Simulation summary

We ran DFT-r2SCAN on a neutral Sn vacancy in Ag2AuSn (P4/mmm) (32-atom cell, from the pure elements) and found that its formation energy is 0.58 eV.